Calculated properties

| compound | case | functional | remark | quadrupole coupling C_Q of ¹¹⁵In [MHz] | field-gradient asymmetry η |
|---|---|---|---|---|---|
| underdense amorphous InGaZnO4 of density 4.75 g/cm³ | In atom (neighbours O at 2.05, 2.10 and 2.18 Å; H at 1.70 Å; nearest metal Zn at 2.99 Å; 1.7 Å from the defect) at an O vacancy holding two H (charge 0; as two H on metals; the missing O was bonded to 2 In and 1 Ga; nearest metals Ga at 1.9 Å, In at 2.3 Å, In at 2.3 Å, In at 3.5 Å and Zn at 4.0 Å) | LAK on r²SCAN geometries | such values missed their lab check, which had only other elements; a learned potential made the glass | -467 | 0.08 |